Crystal, Space group, Functional, Remark, top zone-centre optical mode [cm^-1]
Zr2OsCo3, R-3m, MACE-MPA-0 (machine-learned potential), without LO-TO splitting, 269
Bi2O2Se (bismuth oxyselenide), I4/mmm, WC, without LO-TO splitting, 444
YLuF6, P2/m, PET-MAD-S 1.6 (machine-learned potential), without LO-TO splitting, 466
Hf3TaC4, Pm-3m, MACE-MPA-0 (machine-learned potential), without LO-TO splitting, 613